First-principles data

## C₇H₅BrSe₂ [P2₁, monoclinic]
r²SCAN+D3(BJ) results
density: 2.549 g/cm³
mean distance to the nearest neighbour: 1.326 Å
lattice constant a: 4.013 Å
lattice constant b: 7.889 Å
lattice constant c: 13.46 Å
β of the conventional cell: 90.54 °

## Ag₂SnTiTe₄ [Fmm2, orthorhombic]
vdW-DF2 results
volume: 37.3 Å³/atom

## ordered W₀.₅Mo₀.₅S₁.₅Se₀.₅, nanosheet, uniaxial strain of +1% in the sheet plane, transverse to the shortest primitive vector
GW (G0W0@r²SCAN) results
theoretical smallest direct gap: 2.575 eV

## TiRh2Ga [Fm-3m]
LDA (VWN) results
density of states within about 0.2 eV of the Fermi level: 0.878 states/eV per atom
mean Fermi velocity: 2.373 10⁵ m/s

## YNi₃Si₂ [P6/mmm, hexagonal]
DFT-PBEsol results
volume: 13.6 Å³/atom

## InYSe₂ [Cmme, orthorhombic]
DFT-r2SCAN results
volume: 25.7 Å³/atom

## Ga2SeTe2 [R3m], on the lattice of Sb2SeTe2
r²SCAN+rVV10 results
remark: doubtful: a control may not isolate what it is meant to, or may not be quite as described
density of states within about 0.2 eV of the Fermi level: 0.313 states/eV per atom

## SrMnTeO6 [P312]
DFT-HSE06 results
elastic constant C33: 128.2 GPa
elastic constant C44: 43.00 GPa
largest spin moment on one atom: 2.750 μB
Poisson's ratio (Hill average): 0.285
longitudinal speed of sound in a polycrystal: 6.027 km/s
transverse speed of sound in a polycrystal: 3.304 km/s

## ordered AgI₂Br₀.₅Cl₀.₅ [Pm, monoclinic]
DFT-PBEsol results
volume: 34.1 Å³/atom

## Ca₂W₂N₅ [C2/m, monoclinic]
vdW-DF-cx results
remark: doubtful: it includes the strain energy of another functional's geometry
formation energy: -1.12 eV/atom

## Ga₅AlP₂As₄ [Pmm2, orthorhombic], shear strain of +5.4% between the [010] and [001] directions
GW (G0W0@PBE) results
theoretical smallest direct gap: 1.629 eV

## In₃Al₃P₂As₄ [P3m1, trigonal], +1.5% biaxial strain parallel to (0001), zero out-of-plane strain
SevenNet-l3i5 (machine-learned potential) results
energy relative to the unstrained cell: 4.857 meV/atom
mean in-plane stress, positive in tension: 1.979 GPa

## AuInSe2 [R-3m]
DFT-r2SCAN results
elastic constant C33: 206.7 GPa
elastic constant C44: 3.00 GPa
Poisson's ratio (Hill average): 0.416

## Pd5NiGe4 [Pm], -0.75% uniaxial strain along [100]
MACE-MPA-0 (machine-learned potential) results
energy relative to the unstrained cell: 0.068 meV/atom
uniaxial stress, positive in tension: -0.176 GPa

## KBe2BO3F2 [R32]
DFT-PBEsol results
remark: without LO-TO splitting
highest zone-center phonon frequency: 1298 cm-1

## SrVF₆ [Fm3̄m, cubic]
DFT-r2SCAN results
remark: doubtful: the run may have ended in a false, metastable or unconverged electronic or spin state
lowest optical phonon at the zone centre (negative if imaginary): -826.6 cm⁻¹